Simulation summary

## Pd [Fm-3m]
r2SCAN results
bulk modulus: 186 GPa
lab value: bulk modulus 180.8 GPa (300 K)

## ReMo3Se8 [Imm2]
LDA results
calculated band gap E_g: 0.00 eV